Simulation summary

Ga2InP3 in Cmc21 / DFT-PBE / formation energy referenced to the P63mc phases of GaP and InP 7.272 meV per atom